[r²SCAN+rVV10] bare Ir(111) slab, O atom (bonded to 3 Ir of the surface) of reacted O3 (split into O2 (on Ir) and O (on Ir)), adsorbed at an areal density of 0.98/nm² (remark: other products may be lower): shortest bond length O-Ir (to the surface) = 2.03 Å, longest bond length O-Ir (to the surface) = 2.04 Å, height above the adsorbate-free surface's top heavy atom = 1.3 Å
[r²SCAN+rVV10] pristine IrO2 (110) facet, surface O atom (bonded to 3 Ir; 3.2 Å below the surface's top heavy atom; one of 6 alike) (remark: the thin slab distorts): shortest bond length O-Ir = 1.92 Å, longest bond length O-Ir = 2.00 Å